At the PBEsol level, atomic Cl_ads on the (111) face of cobalt metal in #225 (fcc-hollow adsorption of Cl midway between close-packed steps (type B, triangular microfacet), 3-fold coordinated by terrace Co, Cl–Cl spacing 7.3 Å in the step direction, unreconstructed vicinal (332) with 11.3 Å terraces) shows a Δz above the unrelaxed top layer of the terrace of 1.77 Å and a nearest Cl–Co separation of 2.27 Å.

According to PBEsol, atomic B_ads on the (110) face of molybdenum in #229 (stepped (5 4 -1) surface without reconstruction, 11.5 Å terraces, step edges parallel to [1-11], one B for every 8.1 Å of step, at the terrace center and 4-fold coordinated by terrace Mo) has a Δz above the unrelaxed top layer of the terrace of 1.17 Å and a nearest B–Mo separation of 2.07 Å.